Q: What does revPBE give for α-titanium (P6₃/mmc, hexagonal) (+1.5% strain applied along the [1-100] axis)?
A: The lowest optical phonon at the zone centre (negative if imaginary) is 135.9 cm⁻¹.

Q: What does PBE give for HfZrTiSiO₈ (I-4m2, tetragonal)?
A: The lattice constant a is 6.744 Å, the lattice constant c is 6.214 Å, the density is 5.566 g/cm³, the mean distance to the nearest neighbour is 1.794 Å, the shortest distance from Si to its first shell of neighbours is 1.650 Å and the longest distance from Si to its first shell of neighbours is 1.650 Å.